Calculated properties

1. Σ9(114) interface in a bicrystal of copper: PET-MAD (a learned potential) excess volume per unit grain boundary area 0.160 Å